{"compound": "gaseous W(PH3)", "system": "name: (phosphine)tungsten", "method": "B2GP-PLYP-D3(BJ)//ωB97X-D3(BJ)", "remark": "not checked against measurements", "vertical detachment energy of the isomerized anion [eV]": 1.35}
{"compound": "gaseous Co(CO)(NO)", "system": "name: carbonyl(nitrosyl)cobalt", "method": "B2GP-PLYP-D3(BJ)//ωB97X-D3(BJ)", "remark": "not checked against measurements; not a one-electron transition, so may not be a spectrum's first strong band", "anion vertical electron detachment energy (VEDE) [eV]": 2.25}
{"compound": "gaseous TaI", "system": "name: tantalum monoiodide", "method": "r2SCAN-D4//ωB97X-D3(BJ)", "remark": "not checked against measurements; includes a large, rough spin-orbit shift; probably a little low, as the bonds to iodine come out too short", "anion vertical electron detachment energy (VEDE) [eV]": 1.59}
{"compound": "gaseous Ni(PMe3)", "system": "name: (trimethylphosphine)nickel", "method": "r2SCAN-D4//ωB97X-D3(BJ)", "remark": "not checked against measurements", "vertical detachment energy of the anion (weakly bound fragments) [eV]": 1.21}